DFT results

* orthorhombic SrMgC2O6 [No. 26]: GGA-PBE polycrystalline transverse sound velocity 2.706 km/s, Debye temperature from elastic constants 398.4 K
* tetragonal Pb2MoWO8 [No. 82]: PET-OMAD-S (machine-learned potential) polycrystalline transverse sound velocity 1.769 km/s, Debye temperature from elastic constants 241.1 K
* monoclinic Sn3GeTe2Se2 [No. 8]: PET-OMat-S (machine-learned potential) polycrystalline transverse sound velocity 1.562 km/s, Debye temperature from elastic constants 165.8 K
* rhombohedral Cd2AlCr3S8 [No. 166]: r²SCAN+rVV10 polycrystalline transverse sound velocity 2.913 km/s, Debye temperature from elastic constants 363.2 K
* triclinic AlGa7C2O8 [No. 1]: MACE-MPA-0 (machine-learned potential) polycrystalline transverse sound velocity 3.066 km/s, Debye temperature from elastic constants 423.3 K
* cubic Y4Bi3Sb [No. 221]: MACE-MPA-0 (machine-learned potential) polycrystalline transverse sound velocity 2.087 km/s, Debye temperature from elastic constants 218.5 K
* monoclinic Al4P2NAs [No. 6]: GFN1-xTB (tight binding) polycrystalline transverse sound velocity 3.346 km/s, Debye temperature from elastic constants 416.1 K
* monoclinic In3GaP2As2 [No. 6]: r²SCAN polycrystalline transverse sound velocity 2.603 km/s, Debye temperature from elastic constants 292.9 K